Calculated properties

Compound & Symmetry & Case & Theory & Result \\
\hline
(0 1 0) O$_{4}$TiV surface & Cmmm & 9.9 Å thin film & PBE & surface energy γ 0.37 J/m2 \\
Sn3SiGe4 & P3m1 & Sb substituting for Si, 1 in 4 & PBEsol & substitution energy E$_{sub}$ 0.01 eV \\